Formula; Symmetry; System; Functional; Remark; Result
4H-lead iodide; -; nanosheet, 3 layers; LDA; -; ionization potential 6.5 eV
Ni6Ge2Si (10-10); P-62m, no. 189; 16.7 Å film; PBEsol; -; DOS within ~0.2 eV of E_F 0.474 states/eV per atom
ordered In0.25Ga0.25Al0.5N; I-42m, no. 121; substitutional Sn impurity at the Al site, 1 in 8; r2SCAN+D3(BJ); -; substitution energy 4.7 eV
NiSnF6; R-3, no. 148; substitutional Pt impurity at the Sn site, 1 in 4; HLE17; -; "total magnetization of the cell 8 μB; largest single-site spin moment (m_max) 1.748 μB"
antiperovskite Ni3InN; -; -; vdW-DF-cx; -; DOS within ~0.4 eV of E_F 0.473 states/eV per atom
HfTiNi2GaBi; Fdd2, no. 43; -; SevenNet-l3i5 (machine-learned potential); -; "shear sound speed (polycrystalline) 1.773 km/s; Θ_D (elastic) 226.6 K"
Sc3Zn9Al2; C2/m, no. 12; substitutional Zr impurity at the Sc site (12-fold site), 1 in 6; r2SCAN+rVV10+SOC; doubtful: it includes the strain energy of another functional's geometry; substitution energy 0.3 eV
scheelite-type BaWO4; I41/a; Cu substituting for W, 1 in 4; PBEsol+DMFT; -; "largest screened d-shell local moment in the paramagnetic phase 0.159 μB; highest instantaneous on-site magnetic moment of the d electrons 0.849 μB"
Ba2AgCu (010); P2_1/m, no. 11; 4.6 Å film; r2SCAN+rVV10; -; surface formation energy 0.6 J m-2
Ra2AuO3; Immm; (001) surface, 13.4 Å film; PET-MAD-S 1.6 (machine-learned potential); -; surface formation energy 0.4 J m-2
CeRhPb; P-62m, no. 189; -; HSE06; -; "DOS within ~0.2 eV of E_F 0.618 states/eV per atom; spin polarization near the Fermi level -3.66 %; largest single-site spin moment (m_max) 0.985 μB"
CsAsH2; Cm, no. 8; neutral Cs vacancy, 48-atom cell; TPSSh; doubtful: the k-mesh, or the interpolation on it, may be too coarse; theoretical maximum bandgap in the neighbourhood of the Fermi energy 2.324 eV
GdYNb2O8; I-4m2, no. 119; -; r2SCAN; -; effective mass of electrons 0.99 m0
Y3Ru2Ge4 (010); C2/m, no. 12; 6.4 Å film; HSE06; -; vacuum work function 3.9 eV
Pt2AgZn2; -; (100) film, about 7 Å thick (on the ordered crystal's own axes), with Pd for the outermost Pt; HSE06; -; DOS within ~0.2 eV of E_F 0.266 states/eV per atom
Cs4RuO4; C2/m, no. 12; -; r2SCAN+rVV10; doubtful: it includes the strain energy of another functional's geometry; enthalpy of formation -1.4 eV/atom